| Crystal | Symmetry | Functional | Remark | Energy relative to the composition-weighted average of In3AlPAs3 and Ga3AlPAs3 in their Pmm2 forms [meV atom⁻¹] |
|---|---|---|---|---|
| In2GaAlPAs3 | Fmm2 | HSE06 | doubtful: it includes the strain energy of another functional's geometry | 7.514 |